Computed values

InPdCa2 (110) (P4/mmm) (5.0 Å film) was studied in DFT (r2SCAN), where its electronic DOS in a window of about ±0.2 eV centered on the Fermi energy equals 0.420 states/eV per atom.

Within HISS, a (010) film of Nb3WMo2 (about 8 Å thick ({100} on the underlying tetragonal axes), with Cu for the outermost Mo) is found to have an electronic DOS in a window of about ±0.2 eV centered on the Fermi energy of 0.585 states/eV per atom.

The (100) surface of Fe5Ga (Cmmm) (3.9 Å film) was studied in DFT-PBEsol, where its electronic DOS in a window of about ±0.2 eV centered on the Fermi energy equals 1.010 states/eV per atom, its spin polarisation in the vicinity of the Fermi level equals -32.92 % and its maximum atom-resolved spin moment equals 2.538 μB.

Within DFT (r2SCAN), a (10-11) slab of yttrium disilicide (about 8 Å thick) (remark: doubtful) is found to have an electronic DOS in a window of about ±0.2 eV centered on the Fermi energy of 0.305 states/eV per atom.

Within DFT-PBEsol, Ga2ZnMgBa (100) (I-4m2) (4.5 Å film) is found to have an electronic DOS in a window of about ±0.2 eV centered on the Fermi energy of 0.568 states/eV per atom.

Within hybrid DFT (HSE06), Mo6Ta5Hf (001) (Immm) (20.4 Å film) is found to have an electronic DOS in a window of about ±0.2 eV centered on the Fermi energy of 0.710 states/eV per atom.

Within hybrid DFT (HSE06), Cu3Ni (110) (P4/mmm) (8.8 Å film) is found to have an electronic DOS in a window of about ±0.2 eV centered on the Fermi energy of 0.328 states/eV per atom.

Within hybrid DFT (HSE06), Pd2YSi (10-10) (P6_3/mmc) (3.7 Å film) is found to have an electronic DOS in a window of about ±0.2 eV centered on the Fermi energy of 0.351 states/eV per atom.